Relaxed structures from a DFT study of CCF3 adsorbed on Ir(111) precovered with 5.8 O per nm²

They can include metastable forms and reference structures, such as a clean host or a free molecule. Learned potentials proposed many of the starting structures, and made any amorphous part.

A slab (C2F3Ir96O6), relaxed in rev-vdW-DF2 with the first 64 atoms held:
107
Lattice="10.9144 0 0 -5.4572 9.4522 0 0 0 27.5" pbc="T T F"
Ir 1.364 0.788 6
Ir 4.093 0.788 6
Ir 6.822 0.788 6
Ir 9.55 0.788 6
Ir 0 3.151 6
Ir 2.729 3.151 6
Ir 5.457 3.151 6
Ir 8.186 3.151 6
Ir -1.364 5.514 6
Ir 1.364 5.514 6
Ir 4.093 5.514 6
Ir 6.822 5.514 6
Ir -2.729 7.877 6
Ir 0 7.877 6
Ir 2.729 7.877 6
Ir 5.457 7.877 6
Ir 0 0 8.228
Ir 2.729 0 8.228
Ir 5.457 0 8.228
Ir 8.186 0 8.228
Ir -1.364 2.363 8.228
Ir 1.364 2.363 8.228
Ir 4.093 2.363 8.228
Ir 6.822 2.363 8.228
Ir -2.729 4.726 8.228
Ir 0 4.726 8.228
Ir 2.729 4.726 8.228
Ir 5.457 4.726 8.228
Ir -4.093 7.089 8.228
Ir -1.364 7.089 8.228
Ir 1.364 7.089 8.228
Ir 4.093 7.089 8.228
Ir 0 1.575 10.456
Ir 2.729 1.575 10.456
Ir 5.457 1.575 10.456
Ir 8.186 1.575 10.456
Ir -1.364 3.938 10.456
Ir 1.364 3.938 10.456
Ir 4.093 3.938 10.456
Ir 6.822 3.938 10.456
Ir -2.729 6.301 10.456
Ir 0 6.301 10.456
Ir 2.729 6.301 10.456
Ir 5.457 6.301 10.456
Ir -4.093 8.665 10.456
Ir -1.364 8.665 10.456
Ir 1.364 8.665 10.456
Ir 4.093 8.665 10.456
Ir 1.364 0.788 12.684
Ir 4.093 0.788 12.684
Ir 6.822 0.788 12.684
Ir 9.55 0.788 12.684
Ir 0 3.151 12.684
Ir 2.729 3.151 12.684
Ir 5.457 3.151 12.684
Ir 8.186 3.151 12.684
Ir -1.364 5.514 12.684
Ir 1.364 5.514 12.684
Ir 4.093 5.514 12.684
Ir 6.822 5.514 12.684
Ir -2.729 7.877 12.684
Ir 0 7.877 12.684
Ir 2.729 7.877 12.684
Ir 5.457 7.877 12.684
Ir 0.004 0.004 14.908
Ir 5.46 0.015 14.906
Ir 4.096 2.346 14.923
Ir -1.352 2.359 14.933
Ir 1.369 2.368 14.876
Ir 6.831 2.364 14.875
Ir 0.007 4.742 14.907
Ir 2.74 4.711 14.917
Ir 5.453 4.733 14.876
Ir 8.184 4.707 14.921
Ir -4.085 7.096 14.904
Ir -1.363 7.085 14.872
Ir 1.364 7.094 14.93
Ir 4.091 7.087 14.862
Ir -2.712 9.444 14.898
Ir 2.719 9.435 14.903
Ir 2.747 1.538 17.129
Ir 8.219 1.554 17.125
Ir 4.059 3.911 17.118
Ir 1.432 3.955 17.144
Ir 6.795 3.953 17.127
Ir 2.737 6.247 17.142
Ir -2.802 6.298 17.127
Ir 5.493 6.304 17.133
Ir -4.035 8.616 17.115
Ir 4.097 8.643 17.125
Ir -1.367 8.654 17.129
Ir -0.035 1.503 17.203
Ir 5.411 1.575 17.211
Ir -1.448 3.874 17.188
Ir 0.031 6.294 17.199
Ir 1.385 8.642 17.187
O 1.415 0.722 18.443
O 6.888 0.814 18.44
O 0.069 3.175 18.405
O -1.444 5.511 18.411
C 4.109 7.069 18.382
O 5.437 3.225 18.461
O -0.041 7.898 18.464
C 4.122 7.077 19.892
F 4.181 5.819 20.387
F 3.006 7.664 20.382
F 5.191 7.759 20.365

A slab (C2F3Ir96O6), relaxed in rev-vdW-DF2 with the first 64 atoms held:
107
Lattice="10.9144 0 0 -5.4572 9.4522 0 0 0 27.5" pbc="T T F"
Ir 1.364 0.788 6
Ir 4.093 0.788 6
Ir 6.822 0.788 6
Ir 9.55 0.788 6
Ir 0 3.151 6
Ir 2.729 3.151 6
Ir 5.457 3.151 6
Ir 8.186 3.151 6
Ir -1.364 5.514 6
Ir 1.364 5.514 6
Ir 4.093 5.514 6
Ir 6.822 5.514 6
Ir -2.729 7.877 6
Ir 0 7.877 6
Ir 2.729 7.877 6
Ir 5.457 7.877 6
Ir 0 0 8.228
Ir 2.729 0 8.228
Ir 5.457 0 8.228
Ir 8.186 0 8.228
Ir -1.364 2.363 8.228
Ir 1.364 2.363 8.228
Ir 4.093 2.363 8.228
Ir 6.822 2.363 8.228
Ir -2.729 4.726 8.228
Ir 0 4.726 8.228
Ir 2.729 4.726 8.228
Ir 5.457 4.726 8.228
Ir -4.093 7.089 8.228
Ir -1.364 7.089 8.228
Ir 1.364 7.089 8.228
Ir 4.093 7.089 8.228
Ir 0 1.575 10.456
Ir 2.729 1.575 10.456
Ir 5.457 1.575 10.456
Ir 8.186 1.575 10.456
Ir -1.364 3.938 10.456
Ir 1.364 3.938 10.456
Ir 4.093 3.938 10.456
Ir 6.822 3.938 10.456
Ir -2.729 6.301 10.456
Ir 0 6.301 10.456
Ir 2.729 6.301 10.456
Ir 5.457 6.301 10.456
Ir -4.093 8.665 10.456
Ir -1.364 8.665 10.456
Ir 1.364 8.665 10.456
Ir 4.093 8.665 10.456
Ir 1.364 0.788 12.684
Ir 4.093 0.788 12.684
Ir 6.822 0.788 12.684
Ir 9.55 0.788 12.684
Ir 0 3.151 12.684
Ir 2.729 3.151 12.684
Ir 5.457 3.151 12.684
Ir 8.186 3.151 12.684
Ir -1.364 5.514 12.684
Ir 1.364 5.514 12.684
Ir 4.093 5.514 12.684
Ir 6.822 5.514 12.684
Ir -2.729 7.877 12.684
Ir 0 7.877 12.684
Ir 2.729 7.877 12.684
Ir 5.457 7.877 12.684
Ir 2.731 0.001 14.87
Ir 5.449 0 14.927
Ir 4.092 2.344 14.923
Ir -1.361 2.356 14.941
Ir 1.363 2.369 14.876
Ir 6.826 2.362 14.877
Ir -2.725 4.721 14.94
Ir 0.006 4.727 14.871
Ir 2.741 4.711 14.918
Ir 5.453 4.727 14.877
Ir -4.083 7.092 14.922
Ir -1.357 7.083 14.873
Ir 1.364 7.093 14.919
Ir 4.093 7.085 14.864
Ir -5.442 9.447 14.927
Ir 2.729 9.44 14.877
Ir 8.188 1.527 17.132
Ir 2.728 1.574 17.138
Ir 4.054 3.904 17.114
Ir 6.793 3.943 17.13
Ir 1.413 3.953 17.141
Ir 0.047 6.322 17.143
Ir 2.678 6.256 17.14
Ir 5.439 6.277 17.131
Ir 1.329 8.622 17.112
Ir 4.075 8.637 17.129
Ir -1.357 8.653 17.134
Ir -0.062 1.512 17.201
Ir 5.385 1.518 17.217
Ir -1.44 3.874 17.197
Ir -2.798 6.253 17.2
Ir -4.113 8.632 17.184
O 6.857 0.729 18.442
O 1.394 0.801 18.442
O 0.052 3.175 18.41
O 5.438 3.19 18.443
O -1.306 5.526 18.407
C 4.064 7.058 18.379
O -2.687 7.878 18.44
C 4.077 7.066 19.889
F 4.087 5.807 20.386
F 2.987 7.697 20.384
F 5.174 7.705 20.358

A slab (C2F3Ir96O6), relaxed in rev-vdW-DF2 with the first 64 atoms held:
107
Lattice="10.9144 0 0 -5.4572 9.4522 0 0 0 27.5" pbc="T T F"
Ir 1.364 0.788 6
Ir 4.093 0.788 6
Ir 6.822 0.788 6
Ir 9.55 0.788 6
Ir 0 3.151 6
Ir 2.729 3.151 6
Ir 5.457 3.151 6
Ir 8.186 3.151 6
Ir -1.364 5.514 6
Ir 1.364 5.514 6
Ir 4.093 5.514 6
Ir 6.822 5.514 6
Ir -2.729 7.877 6
Ir 0 7.877 6
Ir 2.729 7.877 6
Ir 5.457 7.877 6
Ir 0 0 8.228
Ir 2.729 0 8.228
Ir 5.457 0 8.228
Ir 8.186 0 8.228
Ir -1.364 2.363 8.228
Ir 1.364 2.363 8.228
Ir 4.093 2.363 8.228
Ir 6.822 2.363 8.228
Ir -2.729 4.726 8.228
Ir 0 4.726 8.228
Ir 2.729 4.726 8.228
Ir 5.457 4.726 8.228
Ir -4.093 7.089 8.228
Ir -1.364 7.089 8.228
Ir 1.364 7.089 8.228
Ir 4.093 7.089 8.228
Ir 0 1.575 10.456
Ir 2.729 1.575 10.456
Ir 5.457 1.575 10.456
Ir 8.186 1.575 10.456
Ir -1.364 3.938 10.456
Ir 1.364 3.938 10.456
Ir 4.093 3.938 10.456
Ir 6.822 3.938 10.456
Ir -2.729 6.301 10.456
Ir 0 6.301 10.456
Ir 2.729 6.301 10.456
Ir 5.457 6.301 10.456
Ir -4.093 8.665 10.456
Ir -1.364 8.665 10.456
Ir 1.364 8.665 10.456
Ir 4.093 8.665 10.456
Ir 1.364 0.788 12.684
Ir 4.093 0.788 12.684
Ir 6.822 0.788 12.684
Ir 9.55 0.788 12.684
Ir 0 3.151 12.684
Ir 2.729 3.151 12.684
Ir 5.457 3.151 12.684
Ir 8.186 3.151 12.684
Ir -1.364 5.514 12.684
Ir 1.364 5.514 12.684
Ir 4.093 5.514 12.684
Ir 6.822 5.514 12.684
Ir -2.729 7.877 12.684
Ir 0 7.877 12.684
Ir 2.729 7.877 12.684
Ir 5.457 7.877 12.684
Ir 10.904 0.003 14.931
Ir 4.096 2.341 14.924
Ir 9.549 2.346 14.927
Ir 1.368 2.364 14.875
Ir 6.821 2.367 14.876
Ir -2.716 4.71 14.909
Ir -0.004 4.73 14.877
Ir 2.728 4.721 14.912
Ir 5.464 4.742 14.905
Ir -4.08 7.099 14.905
Ir -1.362 7.089 14.858
Ir 1.359 7.102 14.904
Ir 4.094 7.082 14.872
Ir -2.739 9.439 14.909
Ir 2.743 9.445 14.906
Ir 0.018 9.451 14.928
Ir 2.75 1.561 17.12
Ir 8.199 1.586 17.147
Ir -1.402 3.917 17.117
Ir 1.392 3.984 17.144
Ir 4.042 3.969 17.121
Ir 6.855 3.984 17.13
Ir -2.725 6.249 17.141
Ir 2.699 6.217 17.136
Ir -0.001 6.29 17.13
Ir 5.473 6.288 17.11
Ir -1.366 8.642 17.137
Ir 5.41 1.535 17.203
Ir -0.049 1.569 17.206
Ir -4.06 8.629 17.173
Ir 1.34 8.64 17.179
Ir 4.105 8.665 17.204
O 1.426 0.812 18.441
O 0.012 3.235 18.429
O 5.447 3.224 18.401
C -1.363 7.061 18.394
O 2.71 7.764 18.428
O 6.867 0.817 18.452
O 5.488 7.781 18.465
C -1.35 7.057 19.902
F -1.316 5.793 20.386
F -2.453 7.661 20.4
F -0.267 7.712 20.379
